* reaction Rh(CH2CHCH2)3(g) + AlH(CH3)2(g) → RhAl(s) + 11/3 CH3CHCH2(g): r²SCAN+rVV10//rev-vdW-DF2 (remark: this method missed its lab check, putting depositions too far uphill) reaction energy (electronic) -4.14 eV, reaction Gibbs energy at 200 °C with all gaseous species at partial pressures of 1 bar -5.26 eV, reaction Gibbs energy at 300 °C with all gaseous species at partial pressures of 1 bar -5.51 eV, reaction Gibbs energy at 400 °C with all gaseous species at partial pressures of 1 bar -5.76 eV